Simulation summary

We ran DFT-r2SCAN on a neutral palladium vacancy (11-fold site) in AlPd7Ge2 (space group I4/mmm) (30-site supercell, all Δμ = 0 relative to the elemental phases) and found that its formation energy is 1.4 eV.